O dangling bond (backed by one Si) near the interface of amorphous SiO₂ on monolayer MoS₂, 1.1 Å into the amorphous SiO2 from interface 2, total charge 0, reaction: O-H + H′2 → O-H′ + HH′ by HISS (remark: one path at one site in one model; the same calculation in HSE06 missed its lab check) => energy of the initial state relative to the neutral passivated site alone and H2 in the gas -0.05 eV, energy of the transition state relative to the neutral passivated site alone and H2 in the gas 3.20 eV, energy of the final state relative to the neutral passivated site alone and H2 in the gas 0.00 eV
O dangling bond (backed by one Al and one H) near the interface of amorphous Al2O3 on monolayer WSe2, 0.9 Å into the amorphous Al2O3 from interface 2, total charge 0, reaction: O-H + H′2 → O-H′ + HH′ by RPBE (remark: one path at one site in one model; an end point may not be fully relaxed; not checked against measurements) => energy of the initial state relative to the neutral passivated site alone and H2 in the gas 1.07 eV, energy of the transition state relative to the neutral passivated site alone and H2 in the gas 2.63 eV, energy of the final state relative to the neutral passivated site alone and H2 in the gas 1.08 eV